First-principles data

## Ca2EuSbBr3 in P4/mmm, tetragonal
r2SCAN+rVV10 results
formation energy: -1.9 eV per atom

## Pt5SiSb in P4/mmm, tetragonal
r2SCAN results
formation energy: -0.4 eV per atom

## KGaH2 in Pnma, orthorhombic
r2SCAN results
formation energy: -0.3 eV per atom

## SrMn4F12 in Im-3m
r2SCAN+U results
formation energy: -3.1 eV per atom

## Mg5InGa in C2/c, monoclinic
r2SCAN results
formation energy: 0.0 eV per atom

## La2RuPt3Ga4 in P-4m2
r2SCAN results
formation energy: -1.0 eV per atom

## Ca4Pd4Ge3 in C2/c, monoclinic
r2SCAN results
formation energy: -0.8 eV per atom

## Y4Ag3Zn in Pmm2, orthorhombic
r2SCAN results
formation energy: -0.3 eV per atom

## Cs3Ce2SnS6 in C2/m, monoclinic
r2SCAN+rVV10 results
formation energy: -1.7 eV per atom

## MoSi2-type FeAl2
r2SCAN results
formation energy: -0.3 eV per atom
measured: FeAl2 (P-1): formation enthalpy -18.9 kcal/mol, or -0.273 eV/atom (298 K)

## Ti2CrIr in Fm-3m, cubic
r2SCAN results
formation energy: -0.6 eV per atom

## C10H12O8 in P-1
r2SCAN+rVV10 results
formation energy: -0.5 eV per atom

## CsK3Ag2P2 in Pm, monoclinic
r2SCAN+rVV10 results
formation energy: -0.4 eV per atom

## Cs2CuPdO4 in Amm2, orthorhombic
r2SCAN+U results
formation energy: -1.0 eV per atom

## TlMnPuBr6 in P-31c, trigonal
r2SCAN+U+rVV10 results
formation energy: -1.5 eV per atom

## NaPaPuS4 in Imma, orthorhombic
r2SCAN+rVV10 results
formation energy: -1.9 eV per atom